We ran PW6B95-D3(BJ)//ωB97X-D3(BJ) on the exit-channel complex of the gas-phase NiCl2 + AlH3 → NiHCl + AlH2Cl ligand exchange (2S+1 = 3) (remark: not checked against measurements) and found that its H − H(separated reactants) at 298 K is -187.6 kJ/mol.

When the product complex of the gas-phase reaction Si(CH3)2(N(CH3)2)2 + Si(CH3)(OSiH3)3 → Si(CH3)3(N(CH3)2) + Si(OSiH3)3(N(CH3)2) (singlet; second reactant: a molecular model of a methyl; surface modeled: a low-k organosilicate) is calculated with PBE0-D3(BJ)//ωB97X-D3(BJ) (remark: not checked against measurements), the H − H(separated reactants) at 298 K is -22.4 kJ/mol.

When the product complex of the gas-phase protolysis MoF6 + N2H4 → Mo(NH2NH)F5 + HF (singlet) is calculated with PW6B95-D3(BJ)//ωB97X-D3(BJ) (remark: not checked against measurements), the H − H(separated reactants) at 298 K is -81.9 kJ/mol.

We ran PBE0-D3(BJ)//ωB97X-D3(BJ) on the product complex of the gas-phase reaction Si(CH3)2(N(CH3)2)2 + Si(NH2)4 → Si(CH3)2(NH2)(N(CH3)2) + Si(NH2)3(N(CH3)2) (singlet; second reactant: a molecular model of an amino group; surface modeled: silicon nitride) (remark: not checked against measurements) and found that its H − H(separated reactants) at 298 K is -32.5 kJ/mol.

When the reactant complex of the gas-phase ligand exchange Ir(MeCp)(chd) + Al(CH3)3 → Ir(CH3)(chd) + Al(MeCp)(CH3)2 (singlet; chd: 1,3-cyclohexadiene) is calculated with r2SCAN-D4//ωB97X-D3(BJ) (remark: not checked against measurements), the H − H(separated reactants) at 298 K is -23.5 kJ/mol.

When the entrance-channel complex of the gas-phase MoO2Cl2 + AlH3 → MoH(O)2Cl + AlH2Cl exchange reaction (S = 0) is calculated with PW6B95-D3(BJ)//ωB97X-D3(BJ) (remark: not checked against measurements), the H − H(separated reactants) at 298 K is -116.6 kJ/mol.

When an intermediate of the gas-phase reaction MoCl5 + Si(NH2)3 → MoCl4 + SiCl(NH2)3 (triplet, with both the old and the new bonds, off the path; second reactant: a molecular model of a K centre, which is a threefold Si with an unpaired electron; surface modeled: silicon nitride) is calculated with PBE0-D3(BJ)//ωB97X-D3(BJ) (remark: not checked against measurements), the H − H(separated reactants) at 298 K is -286.2 kJ/mol.

We ran ωB97M-V//ωB97X-D3(BJ) on the product complex of the gas-phase ligand exchange Ru(Me-amd)2(CO)2 + Si2H6 → RuH(Me-amd)(CO)2 + CH3NC(CH3)N(CH3)SiH2SiH3 (singlet; Me-amd: N,N'-dimethylacetamidinate) (remark: not checked against measurements) and found that its H − H(separated reactants) at 298 K is -72.8 kJ/mol.

We ran PW6B95-D3(BJ)//ωB97X-D3(BJ) on the reactant complex of the gas-phase ligand exchange Cu(acac)2 + AlH3 → CuH(acac) + AlH2(acac) (doublet; acac: acetylacetonate) (remark: not checked against measurements) and found that its H − H(separated reactants) at 298 K is -109.8 kJ/mol.

We ran PW6B95-D3(BJ)//ωB97X-D3(BJ) on the entrance-channel complex of the gas-phase MoOF4 + SiCl3 → MoOF3 + SiCl3F abstraction (spin doublet) (remark: not checked against measurements) and found that its H − H(separated reactants) at 298 K is -22.0 kJ/mol.

When the product complex of the gas-phase reaction HN(CH3)2 + Si(OH)3(Si(OH)3) → SiH(OH)3 + Si(OH)3(N(CH3)2) (singlet; second reactant: a molecular model of an oxygen vacancy, which is an Si-Si bond; surface modeled: silica) is calculated with r2SCAN-D4//ωB97X-D3(BJ) (remark: not checked against measurements), the H − H(separated reactants) at 298 K is -141.5 kJ/mol.

When the product complex of the gas-phase protolysis Cu(iPr-amd) + CH3OH → Cu(CH3O) + HiPr-amd (singlet; HiPr-amd: N,N'-diisopropylacetamidine, iPr-amd: N,N'-diisopropylacetamidinate) is calculated with r2SCAN-D4//ωB97X-D3(BJ) (remark: not checked against measurements), the H − H(separated reactants) at 298 K is -168.1 kJ/mol.

We ran PBE0-D3(BJ)//ωB97X-D3(BJ) on the reactant complex of the gas-phase reaction Si(CH3)3(NHSi(CH3)3) + Si(O)(OSiH3)3 → Si(CH2)(CH3)2(NHSi(CH3)3) + Si(OH)(OSiH3)3 (doublet; second reactant: a molecular model of a non-bridging oxygen, which is an Si-O radical; surface modeled: silica) (remark: not checked against measurements) and found that its H − H(separated reactants) at 298 K is -71.1 kJ/mol.

We ran PW6B95-D3(BJ)//ωB97X-D3(BJ) on an intermediate of the gas-phase ligand exchange Pt(MeCp)(CH3)3 + Al(CH3)3 → Pt(CH3)4 + Al(MeCp)(CH3)2 (singlet, with both the old and the new bonds) (remark: not checked against measurements) and found that its H − H(separated reactants) at 298 K is -21.8 kJ/mol.

When the reactant adduct in the vapor-phase protolysis step ScBr3 + HI → ScBr2I + HBr (S = 0) is calculated with PW6B95-D3(BJ)//ωB97X-D3(BJ) (remark: not checked against measurements), the H − H(separated reactants) at 298 K is -57.9 kJ/mol.

We ran PBE0-D3(BJ)//ωB97X-D3(BJ) on the reactant complex of the gas-phase protolysis Ti(N(CH3)2)4 + HCOOH → Ti(N(CH3)2)3(HCOO) + HN(CH3)2 (singlet) (remark: not checked against measurements) and found that its H − H(separated reactants) at 298 K is -50.2 kJ/mol.

We ran PW6B95-D3(BJ)//ωB97X-D3(BJ) on the reactant complex of the gas-phase insertion TiF4 + SiCl2 → Ti(SiCl2F)F3 (singlet) (remark: not checked against measurements) and found that its H − H(separated reactants) at 298 K is -40.6 kJ/mol.

When an intermediate formed en route to Mo(HCOO)(OH)F2 in the gas-phase addition reaction between MoO2F2 and HCHO (singlet, whose only reacting bonds are the old H-C and the new C-O) is calculated with r2SCAN-D4//ωB97X-D3(BJ) (remark: not checked against measurements), the H − H(separated reactants) at 298 K is -33.2 kJ/mol.

We ran PBE0-D3(BJ)//ωB97X-D3(BJ) on the reactant complex of the gas-phase protolysis Ir(EtCp)(cod) + CH3OH → Ir(CH3O)(cod) + EtCpH (singlet; EtCpH: 1-ethylcyclopentadiene, cod: 1,5-cyclooctadiene) (remark: not checked against measurements) and found that its H − H(separated reactants) at 298 K is -26.4 kJ/mol.

We ran r2SCAN-D4//ωB97X-D3(BJ) on the Al(CH3)2Cl···SiH3N(CH3)2 reactant complex on the gas-phase ligand-exchange pathway to Al(N(CH3)2)(CH3)Cl + SiH3CH3 (S = 0) (remark: not checked against measurements) and found that its H − H(separated reactants) at 298 K is -109.3 kJ/mol.

When the product complex of the gas-phase abstraction Ni(tmeda)Cl2 + H → Ni(tmeda)Cl + HCl (doublet; tmeda: tetramethylethylenediamine) is calculated with ωB97M-V//ωB97X-D3(BJ) (remark: not checked against measurements), the H − H(separated reactants) at 298 K is -123.8 kJ/mol.

We ran PW6B95-D3(BJ)//ωB97X-D3(BJ) on the entrance-channel complex of the gas-phase ScBr3 + AlH(CH3)2 → ScHBr2 + Al(CH3)2Br exchange reaction (S = 0) (remark: not checked against measurements) and found that its H − H(separated reactants) at 298 K is -139.2 kJ/mol.

When the reactant complex of the gas-phase reaction Al(CH3CH(CH3)O)(CH3)2 + Si(OOH)(OSiH3)3 → Al(OOSi(OSiH3)3)(CH3CH(CH3)O)(CH3) + CH4 (singlet; second reactant: a molecular model of a hydroperoxide; surface modeled: silica) is calculated with ωB97M-V//ωB97X-D3(BJ) (remark: not checked against measurements), the H − H(separated reactants) at 298 K is -96.5 kJ/mol.

We ran PW6B95-D3(BJ)//ωB97X-D3(BJ) on the entrance-channel complex of the gas-phase NbBr5 + Al(CH3)3 → Nb(CH3)Br4 + Al(CH3)2Br exchange reaction (S = 0) (remark: not checked against measurements) and found that its H − H(separated reactants) at 298 K is -32.8 kJ/mol.